* monoclinic HfO2(001) on amorphous SiO2, Hf atom (bonded to 6 O at 1.90 to 2.64 Å; 2.5 Å from the defect's centre; 0.8 Å into the monoclinic HfO2 from the interface) at an O vacancy (charge +1; spin moment 1 μB; 2.6 Å into the monoclinic HfO2 from the interface) in a stack: r²SCAN ΔSCF on HSE06 geometries (remark: atoms' shifts narrowly missed their lab check; one small model of the interface; the mean of any spin-split line; includes a move of the unpaired electrons, which photoemission may not show; the frozen core made Hf's shifts 21% too large in test molecules) core-level Hf 4f binding-energy shift (relative to the same atom without the defect) 0.06 eV
* baddeleyite-type HfO<sub>2</sub>, Pb on the Hf site (Pb<sub>Hf</sub>), charge -2, atom: Hf with 7 O at 1.95 to 2.26 Å, 4.0 Å from the defect: PBEsol ΔSCF on r²SCAN geometries (remark: such values missed their lab check, which had only other elements; the frozen core may make Hf's shifts 10 to 20% too large) core-level Hf 4f binding-energy shift (relative to the perfect crystal) -0.60 eV